Simulation summary

rhombohedral Ag6RuCl12 (R-3); r2SCAN+rVV10; formation enthalpy: -0.69 eV per atom